cubic As1 B1 in F-43m, no. 216, intrinsic SF on (111), 2% biaxial tensile strain in the plane, periodic repeat of 47 Å by DFT (r2SCAN) (remark: not checked against measurements) -> computed band gap of the perfect crystal 1.294 eV
monoclinic HfO$_{2}$ in P2$_{1}$/c, no. 14, Cu at the Hf position, charge -2, spin 1/2, about C1 symmetry, nucleus: Hf with 7 O at 1.99 to 2.27 Å, 3.73 Å from the atom with the most spin by PBEsol on HSE06 geometries -> spin density integrated over the atom's Voronoi cell 0.007 electrons
lone rhodium adatom on suspended monolayer 1H-WS$_{2}$ with one W and three of its coordinating S atoms missing, cut from the upper surface by r2SCAN+rVV10 (remark: not checked against measurements; leaving the opening costs more) -> activation energy for passing through the sheet from above, starting from the landing site 0.87 eV, through-layer migration barrier for an atom landing on the lower face, relative to its landing site 0.87 eV
two-atom system of uncharged Ag and Ir in free space, lowest state identified, spin-unrestricted SCF by scalar-relativistic r2SCAN -> excess of α over β electrons at an interatomic distance of 0.4 Å 4, excess of α over β electrons at an interatomic distance of 0.8 Å 2, excess of α over β electrons at an interatomic distance of 0.9 Å 2, excess of α over β electrons at an interatomic distance of 1 Å 2, excess of α over β electrons at an interatomic distance of 1.1 Å 2, excess of α over β electrons at an interatomic distance of 1.2 Å 2
gas-phase DEA reaction e⁻ + VF → V + F⁻ by B2GP-PLYP-D3(BJ)//ωB97X-D3(BJ) (remark: not checked against measurements; a ground state's spin is unsure) -> E$_{th}$ (thermochemical, 0 K) 2.12 eV
orthorhombic Ca1 Si1 in Cmcm, no. 63, Cl at an interstitial site by PBEsol + defect scattering theory (remark: not checked against measurements) -> average residual resistivity per at.% over crystal directions, dilute limit 17.6 μΩ cm per at.%
amorphous HfO$_{2}$/monolayer MoS$_{2}$ stack, Hf atom (bonded to 6 O at 1.98 to 2.28 Å; 2.7 Å from the defect's centre; 2.3 Å into the amorphous HfO2 from the interface) at interstitial H (charge +1; 0.2 Å into the amorphous HfO2 from the interface) in a stack by PBEsol ΔSCF on HSE06+D3(BJ) geometries (remark: atoms' shifts narrowly missed their lab check; one small model of the interface; the frozen core made Hf's shifts 21% too large in test molecules) -> Hf 4f CLS vs. mean BE inside defect-free a-HfO$_{2}$ 0.36 eV, Hf 4f initial-state shift with respect to the average binding energy in the interior of the amorphous HfO$_{2}$ without the defect 0.36 eV, final-state term in ΔE$_{B}$(Hf 4f), taking the interior mean of the defect-free amorphous HfO$_{2}$ as zero 0.00 eV
InGaZnO$_{4}$ (space group R3m) doped with 1.4×10²¹ cm⁻³ Ge on 11.1% of the Zn sites, periodically doped crystal, Ga and Zn segregated by layer, neutral dopants, cell held at the pristine r2SCAN size and shape, no spin-orbit interaction by DFT (r2SCAN) (remark: not checked against measurements) -> Fermi level referenced to the CBM in the charged, jellium-compensated undoped cell with as many conduction electrons 1.888 eV
orthorhombic B4 Lu1 Ni1 in Pbam, no. 55, at the r2SCAN equilibrium geometry, lattice constants ordered c < a < b by DFT (PBEsol) -> ballistic-limit conductance per cross-sectional area, current crossing the (001) plane 0.579 ×10¹⁵ S/m², ballistic-limit conductance per cross-sectional area, current crossing the (100) plane 0.423 ×10¹⁵ S/m², ballistic-limit conductance per cross-sectional area, current crossing the (010) plane 0.303 ×10¹⁵ S/m², ballistic-limit conductance per cross-sectional area, current crossing the (110) plane 0.393 ×10¹⁵ S/m², ballistic-limit conductance per cross-sectional area, current crossing the (101) plane 0.550 ×10¹⁵ S/m², ballistic-limit conductance per cross-sectional area, current crossing the (011) plane 0.567 ×10¹⁵ S/m²
reaction CH$_{2}$CO* + O* → CHCO* + OH* on the Mo(110) surface by harmonic transition-state theory on r2SCAN+rVV10//rev-vdW-DF2 (remark: the same calculation in rev-vdW-DF2 missed its lab check on barriers) -> log10 of the forward rate constant in site⁻¹ s⁻¹ at 200 °C and unit coverages -1.1, log10 of the forward rate constant in site⁻¹ s⁻¹ at 300 °C and unit coverages 1.4, log10 of the forward rate constant in site⁻¹ s⁻¹ at 400 °C and unit coverages 3.2, log10 k$_{b}$ (s⁻¹ per site, unit coverages) at 300 °C 5.5
splitting of a free CdCl$_{2}$ molecule into neutral CdCl and Cl fragments by CCSD(T)//ωB97X-D3(BJ) (remark: not checked against measurements) -> bond dissociation energy at 0 K 3.87 eV
alpha-Al$_{2}$O$_{3}$ in R-3c, no. 167, Ta at the Al position, charge +2, atom: Al with 6 O at 1.81 to 2.07 Å, 2.8 Å from the defect by r2SCAN ΔSCF (remark: such values missed their lab check, which had only other elements) -> Al 2p core-level shift relative to the perfect crystal 1.09 eV, initial-state contribution to the Al 2p core-level shift relative to the perfect crystal 1.12 eV, core-hole screening component of the aluminum 2p XPS chemical shift vs. the defect-free crystal -0.03 eV
a-InZnO (In:Zn = 1:2), O atom (bonded to 2 In and 2 Zn; 3.26 Å from the defect) at interstitial H (charge +1; as a hydroxyl; nearest metals Zn at 2.3 Å, In at 2.6 Å, In at 2.8 Å, In at 2.9 Å and Zn at 3.2 Å) by HSE06 on r2SCAN geometries (remark: such values missed their lab check; a learned potential made the glass; the sign means little, as η is near 1) -> ¹⁷O NMR quadrupolar coupling parameter C_Q -1.97 MHz
one Pd atom on free-standing monolayer 1H-MoSe2 with two neighbouring empty Se columns, at the transition state for passing through by r2SCAN+rVV10 -> energy cost of deforming the sheet 0.46 eV
Ni(tmeda)(C2H5)Cl adsorbed on Al/Ni-terminated NiAl(110), tmeda: tetramethylethylenediamine by rev-vdW-DF2 (remark: this method missed its lab check) -> energy of formation from Ni(s), CH$_{4}$(g), NH$_{3}$(g), HCl(g) and H$_{2}$(g) 5.86 eV
CH$_{3}$-terminated Si(111) (one CH$_{3}$ per surface Si atom), O atom (bonded to 2 Si of the surface) of reacted H2O2 (split into H2O (with no bond to the surface) and O (on Si)), areal coverage of 0.87 per square nanometer by HSE06 ΔSCF on r2SCAN+rVV10 geometries (remark: other products may be lower) -> O 1s binding energy (referenced to the vacuum level of the adsorbate-free surface, calibrated to one measured line) 534.76 eV
low-density amorphous InGaZnO$_{4}$ (4.75 g/cm³) containing one interstitial O$_{2}$ molecule, adjacent to a void, where the charge 0 state is a triplet O$_{2}$ molecule with no metal bound to either O by hybrid DFT (HSE06) (remark: a learned potential made the glass; not checked against measurements, and a related check on crystals missed; one site in one model) -> trap depth E$_{c}$ − E$_{t}$ (0/1-) 0.63 eV
S at the Rh/TiN coincidence phase boundary with (111) planes facing each other and Ti-terminated TiN, 1 solute per 1.00 nm², 16:13 surface unit cell match, twist angle 13.9°, TiN strain -0.4% and -0.4% by DFT (r2SCAN) (remark: not checked against measurements; an idealized interface, with no sites tried inside the TiN) -> min E$_{seg}$ vs. substitutional solute in bulk Rh (E$_{seg}$ < 0: segregation favored) -0.74 eV
the gas-phase reaction WCp2H2 + H2O → WCp2H(OH) + H2 by transition-state theory on ωB97M(2)//PBE0-D3(BJ) (remark: not checked against measurements; the barrier from the reactants' complex may be much higher) -> base-10 logarithm of the per-molecule reaction rate in s⁻¹ at 200 °C and p(co-reactant) = 100 Pa -21.2, base-10 logarithm of the per-molecule reaction rate in s⁻¹ at 300 °C and p(co-reactant) = 100 Pa -17.0, base-10 logarithm of the per-molecule reaction rate in s⁻¹ at 400 °C and p(co-reactant) = 100 Pa -14.0
antipolar Pbca phase of ZrO$_{2}$ with Y substituted on 6.25% of the cation sites and 1.56% of the O sites vacant for charge compensation, Zr$_{30}$Y$_{2}$O$_{63}$ SQS supercell, one configuration, matched to the polar phase's (001) plane at -2% biaxial strain, own lowest-energy orientation by r2SCAN+rVV10 -> mean net Bader charge of Y 2.23 e, mean net Bader charge of Zr 2.68 e, mean net Bader charge of O -1.35 e
the gas-phase reaction Cu(nacnac)(C2Me2) → Cu(nacnac) + butyne, C2Me2: 2-butyne, butyne: 2-butyne, nacnac: N,N'-dimethyl-2,4-pentanediiminato by PBE0-D3(BJ) -> Cu-C bond length to the leaving ligand in the reactant 1.930 Å, summed Wiberg-Mayer bond order to the departing ligand 0.77, q$_{Bader}$(LG), reactant (LG = leaving group) -0.15 e, ΔE$_{elec}$ for dissociation into unrelaxed fragments 238 kJ/mol
clean RuAl(110) with adsorbed PCl$_{3}$, coverage 1.00 per nm², reacted: split into P (on Al and Ru) and 3 × Cl (on Al and Ru), 3 P-Cl bonds opened by vdW-DF2 (remark: the same calculation in r2SCAN+rVV10 missed its lab check; other products may be lower) -> reactive adsorption energy relative to the gas-phase molecule (negative = exothermic) -4.47 eV
bare Ru(0001) surface, reaction Hf(NMe2)4 → Hf(NMe2)3* + NMe2* (Hf(NMe2)4 = tetrakis(dimethylamido)hafnium) at a full inhibitor layer of methanesulfonic acid (bound by MeSO3H → CH3SO3* + ½ H2; 5.7 per nm²), less one molecule per cell,, surface cell area 1.57 nm², p = 10 Pa by transition-state theory on r2SCAN+rVV10 (remark: not checked against measurements; from a constrained structure, not a true saddle; the final products' energy is unknown; with estimated vibrations) -> log10(net TOF / s⁻¹) at 150 °C, without competing reactions -47.3, log10(net TOF / s⁻¹) at 250 °C, without competing reactions -39.6, log10(net TOF / s⁻¹) at 350 °C, without competing reactions -34.3
rutile TiO$_{2}$ supercell (8 formula units) with 3 Sn substituting for Ti, one quasi-random cell, stress-free, space group Imm2, the ideal rutile cell's axes a ≤ b, single domain at 0 K and fixed strain by DFT (LDA) (remark: the same calculation in r2SCAN+rVV10 missed its lab check; functionals give different space groups; the cell is polar, so this may be a frozen ferroelectric's response; undoped rutile TiO2 comes out much too soft) -> orientationally averaged static dielectric constant 53.1, static κ along the a axis 57.1, static permittivity ε$_{b}$ 57.1, static permittivity parallel to the c axis 45.1